At the r2SCAN+rVV10 level, a surface Al atom (bonded to 3 O, and to C of the adsorbate; 0.1 Å below the adsorbate-free surface's top heavy atom) beside intact adsorbed GaMe3 on clean surface of Al2O3 in the amorphous phase (adsorbate coverage of 0.90 per nm²) (remark: one small patch, and a learned potential made the glass; partly dissociated, with a bond stretched by over 18%; at best metastable, as a reacted form is lower) shows a shortest bond length Al-O of 1.71 Å, a longest bond length Al-O of 1.80 Å and a bond length Al-C (to the adsorbate) of 2.03 Å.